triclinic Fe3SnV2(PO4)6 [#1] by r2SCAN+U → magnitude of ms(Fe) with SOC 3.99 μ_B
rhombohedral CsNpBr6 [#166] by r2SCAN+rVV10 → magnitude of ms(Np) with SOC 2.18 μ_B
tetragonal Ta3Mo2Fe [#123] by DFT (r2SCAN) → magnitude of ms(Fe) with SOC 1.86 μ_B
FePaMoO6 [P-31c] by r2SCAN+U → magnitude of ms(Fe) with SOC 4.01 μ_B, magnitude of ms(Mo) with SOC 1.00 μ_B, net spin magnetic moment including spin–orbit interaction 3.00 μB per formula unit
rhombohedral Tl4CeY3S8 [#166] by r2SCAN+rVV10 → magnitude of ms(Ce) with SOC 0.97 μ_B, net spin magnetic moment including spin–orbit interaction 0.99 μB per formula unit
cubic ZrTaRu2 [#225] by DFT (r2SCAN) → magnitude of ms(Ru) with SOC 0.20 μ_B, net spin magnetic moment including spin–orbit interaction 0.31 μB per formula unit
rhombohedral Rb4Y3UTe8 [#166] by r2SCAN+rVV10 → magnitude of ms(U) with SOC 2.68 μ_B, net spin magnetic moment including spin–orbit interaction 2.89 μB per formula unit
monoclinic LiUI6 [#5] by r2SCAN+rVV10 → magnitude of ms(U) with SOC 1.30 μ_B
tetragonal CoPt [#129] by DFT (r2SCAN) → magnitude of ms(Co) with SOC 2.12 μ_B, magnitude of ms(Pt) with SOC 0.28 μ_B, net spin magnetic moment including spin–orbit interaction 2.28 μB per formula unit
orthorhombic Fr2PtSb [#38] by r2SCAN+rVV10 → magnitude of ms(Pt) with SOC 0.20 μ_B
cubic Fr2NaGdBr6 [#225] by r2SCAN+rVV10 → magnitude of ms(Gd) with SOC 6.94 μ_B, net spin magnetic moment including spin–orbit interaction 6.97 μB per formula unit
triclinic TlPuSiS4 [#2] by r2SCAN+rVV10 → magnitude of ms(Pu) with SOC 4.58 μ_B, net spin magnetic moment including spin–orbit interaction 4.85 μB per formula unit
BaNi2Ir [R3m] by DFT (r2SCAN) → magnitude of ms(Ni) with SOC 0.33 μ_B, magnitude of ms(Ir) with SOC 0.29 μ_B, net spin magnetic moment including spin–orbit interaction 0.84 μB per formula unit
tetragonal TaMoFe [#129] by DFT (r2SCAN) → magnitude of ms(Ta) with SOC 0.29 μ_B, magnitude of ms(Fe) with SOC 2.39 μ_B
rhombohedral CuMnTeSe [#160] by r2SCAN+rVV10 → magnitude of ms(Mn) with SOC 4.14 μ_B
monoclinic ordered Na1.5Li0.5PuO3 [#12] by DFT (r2SCAN) → magnitude of ms(Pu) with SOC 3.38 μ_B